Calculated properties

Within rev-vdW-DF2, the band of the antisymmetric W-F stretch of F bonded to W (one mode per cell) at the reacting site after the step O-H* + WF6 → O-WF5* + HF on amorphous InGaZnO4 surface with 6.9 OH groups per nm² (1.2 nm² surface cell) (remark: not checked against measurements; one small patch, and a learned potential made the glass; the product may have lower forms) is found to have an integrated IR absorption intensity per cell, polarised along the surface normal of 6.6 km/mol.

The H_i-Sc_Hf complex in ordered Hf0.5Zr0.5O2 (space group No. 7) (total spin moment of 0 μB in the 0 charge state and 1 μB in the -1 charge state) was studied in r²SCAN + one-dimensional multiphonon theory with HSE06 coupling (remark: one charge is never the lowest (negative U); one charge would lose its carrier to a band; from an extrapolated curve; such values missed their lab check badly, and real capture can be far faster), where its direct non-radiative multiphonon capture cross-section for electrons at 300 K, defect initially in charge state 0 equals 1.1e-18 cm².

an O dangling bond (backed by two Al) near the interface of amorphous Al2O3 on monolayer MoS2 (1.6 Å into the amorphous Al2O3 from interface 1, total charge 0, reaction: O-H + H′2 → O-H′ + HH′) was studied in RPBE (remark: one path at one site in one model; an end point may not be fully relaxed; more than one step, with one saddle converged; the path dips below its start; not checked against measurements), where its barrier for the forward reaction equals 1.48 eV.

Within PBE0-D3(BJ)//ωB97X-D3(BJ), the gas-phase dissociation SeCl(NEt2) → Se(NEt2) + Cl (remark: not checked against measurements) is found to have a BDE(0 K) of 2.57 eV.

Within r2SCAN, a Zn atom (bonded to 4 O; 2.59 Å from the defect) at interstitial H (charge -1; as a hydroxyl; nearest metals Zn at 2.5 Å, Zn at 2.6 Å, Ga at 2.7 Å, In at 2.9 Å and Zn at 3.0 Å) in amorphous oxide with a metal composition of In:Ga:Zn = 1:1:2 (remark: not checked against measurements; a learned potential made the glass; metals trap two of the electrons, and in HSE06 such forms are almost never as stable as charge +1; includes a lasting rearrangement of the glass; without the cell's charged background, about 0.2 eV higher per unit of positive charge; with the core hole its sign may differ) is found to have a Zn 1s binding energy shift in the initial-state approximation, relative to the Zn mean in the pristine film of 0.77 eV and a defect-induced initial-state shift in the Zn 1s binding energy of the same atom of 0.38 eV.

The Ti_Si-Cl_C complex in 4H-SiC (space group No. 186) (4H polytype, charge +1, spin 1, on the quasi-cubic site of C and the quasi-cubic site of Si, about Cs symmetry, nucleus: C with 4 Si at 1.87 to 1.89 Å, 5.98 Å from the atom with the most spin) was studied in r²SCAN on HSE06 geometries (remark: the ground state is unsure; in a test radical the isotropic part was over 25% off the all-electron value), where its isotropic ¹³C hyperfine coupling constant equals 16.0 MHz and its anisotropic ¹³C HFC A_aniso (A∥ = A_iso + 2A_aniso) equals 0.78 MHz.

Within r²SCAN on HSE06 geometries, the Si_Hf-Si_Hf complex in hafnon (HfSiO4) (charge -1, spin 1/2, about C1 symmetry, nucleus: Si with 4 O at 1.67 to 2.07 Å, part of the defect and with the most spin) (remark: this charge is never the stable one; the isotropic part lacks core polarization) is found to have an isotropic ²⁹Si hyperfine parameter A_iso of -1641 MHz and a ²⁹Si anisotropic HFCC A_aniso (A∥ = A_iso + 2A_aniso) of -56.3 MHz.

An Al atom (bonded to 4 O at 1.81 to 2.06 Å; 1.7 Å from the defect's centre; at the interface) at an O vacancy (charge -2; 0.5 Å into the amorphous HfO2 from the interface) in a stack of a-HfO2/a-Al2O3 stack was studied in r²SCAN ΔSCF on HSE06 geometries (remark: atoms' shifts narrowly missed their lab check; one small model of the interface; includes a wider rearrangement of the stack; the frozen core made Al's shifts 12% off in test molecules), where its EB − ⟨EB⟩ for Al 2p (average taken inside the amorphous Al2O3 without the defect) equals -0.79 eV.

H loss from Mo(N(CH3)2)4* to give Mo(CH3NCH2)(N(CH3)2)3* and H* on Mo(321) in the presence of 5.4 Al adatoms per nm² (supercell area of 1.67 nm²) was studied in harmonic transition-state theory on RPBE//rev-vdW-DF2 (remark: may be too fast, as any rise to the separated fragments isn't counted), where its log10 of the reaction probability per gas-surface collision at 300 °C equals -14.8.

Within r²SCAN on HSE06 geometries, Cr_Al in alpha-Al2O3 (space group No. 167) (spin-5/2 center with charge -2 and roughly C3 symmetry) is found to have a spin population summed over all Al atoms of 0.09 electrons, a spin population summed over all Cr atoms of 4.33 electrons and a spin population summed over all O atoms of 0.58 electrons.

a single molybdenum adatom at an A-type step, with its square microfacet, on Al(111) was studied in r²SCAN+rVV10 (remark: the adatom is metastable, as it's lower once it enters or rearranges the surface), where its E_step − E_terrace (adatom at the lower step edge) equals -1.521 eV.

Within rev-vdW-DF2, the reaction Ir(C2H4)2(acac)* → Ir(C2H4)2* + acac* on Ir(211) precovered with 7.7 CO per nm² (1.82 nm² cell, acac: acetylacetonate) (remark: this method missed its lab check on clean surfaces' barriers; the barrier may be too high, as the path starts above the reactants' lowest state; DFT didn't follow the whole path; it binds differently on the clean surface) is found to have a transition-state energy relative to that on the clean surface, both referenced to the gas phase of 2.63 eV.